Computed values

## ordered Sn0.25Ge0.75O2 [Cmmm], +1.2% uniaxial strain along [010]
revPBE+D3(BJ) results
theoretical band gap: 1.00 eV

## ordered Sn0.5Ge0.5Te [C2/m], C2/m order
HSE06 results
remark: doubtful: the step to a band edge, which was taken from another method's bands, may not hold here
theoretical band gap: 0.00 eV

## vaterite calcium carbonate (Ama2 model), at 2.5 GPa
GW (G₀W₀@PBE) results
theoretical band gap: 7.48 eV

## Ba3ZnP2Se [P4/mmm], on the lattice of Ba3ZnP2S
HSE06@PBE results
theoretical band gap: 0.88 eV